La3Au3Bi2SbH3 in R3 by GGA-PBEsol (remark: doubtful) => static dielectric constant ε0 39.6
GaIn4As3P2 in R3m, under 2 GPa by GGA-PBEsol (remark: without LO-TO splitting) => highest-frequency Γ mode without LO–TO splitting 331 cm^-1
Ba3As2P4N8O6 in P-1 by r2SCAN+SOC => V/N 13.7 A^3/atom
HfAuGa in F-43m by PET-OMat-S (machine-learned potential) (remark: without LO-TO splitting) => highest-frequency Γ mode without LO–TO splitting 167 cm^-1
Ca2Mg2AsSe2Cl in Imm2 by WC => electron effective mass 0.21 mₑ
La2NiZnSi2 in Pmm2, on the lattice of Y2NiZnSi2 by BLYP => N(E) within ~0.2 eV of EF 0.650 states/eV per atom
Si5CGe4 in I-4m2 by HSE03 => computed band gap 0.00 eV
Al4N3P in Cm by r²SCAN => unit cell dimension a 12.07 Å, b-axis lattice constant 3.292 Å, c-axis lattice parameter 5.705 Å, crystal density 2.982 g/cc, average distance from each atom to its closest neighbor 1.958 Å, conventional unit cell angle β 117.3 deg